{"compound": "CoNiAs", "space_group": "P4/nmm", "method": "MACE-MPA-0 (machine-learned potential)", "average volume per atom [Å³/atom]": 12.5}
{"compound": "AlBNP", "space_group": "P3m1", "system": "-1% strain applied along the [11̄00] axis", "method": "DFT-PBEsol", "average volume per atom [Å³/atom]": 11.4}